formula; symmetry; functional; result
Cr4PtGaS8; F-43m; HSE06 hybrid DFT; volume 17.8 Å³ per atom
In3AuP4; I-42m; DFT (PBEsol); calculated band gap 0.00 eV